Calculated properties

Crystal  Symmetry  Case  Functional  Remark  Result
Sc6Si2C(111) surface  Fm-3m  slab thickness = 20.0 Å  PBEsol  -  average DOS within approximately ±0.2 eV of the Fermi level 1.046 states/eV per atom
Cd2ZnS3  Pmn21  (100) surface, 8.0 Å film  r2SCAN+D4  -  surface energy 0.55 J/m²
BaAu3Bi3(0001) surface  P6_3/m  slab thickness = 9.6 Å  PBEsol  -  average DOS within approximately ±0.2 eV of the Fermi level 0.412 states/eV per atom
Sc5PSe4  I4/m  -  LDA  -  average DOS within approximately ±0.2 eV of the Fermi level 0.510 states/eV per atom
CrMn2Si  P4/mmm  -  r2SCAN  -  min. optical phonon freq. at Γ (imag. as negative) 180.7 cm-1
MgHfSn2  R-3m  -  PBEsol  -  bulk modulus 76 GPa
Ru2Cu3Al5  C2/m  -  HSE06  -  average DOS within approximately ±0.4 eV of the Fermi level 0.236 states/eV per atom
MgZrO3  R-3  -  PBEsol  -  calculated direct gap Eg,dir 4.597 eV
Rb2LiInF6  Fm-3m  rubidium-site strontium (SrRb), 1 out of 8  r2SCAN+D3(BJ)  doubtful  cell spin magnetic moment 0.407 μ_B; largest on-site spin moment 0.019 μ_B
In6N2AsPSb2  Cm  -  PET-OMAD-S (machine-learned potential)  -  cell volume per atom 24.9 Å^3/atom
BaZrP2  R-3m  (11-20) surface, 3.9 Å film  HSE06  -  ionization potential 4.17 eV
Sc4Rh2AuCu  R-3m  (10-10) surface, 6.6 Å film  HISS  -  average DOS within approximately ±0.2 eV of the Fermi level 0.512 states/eV per atom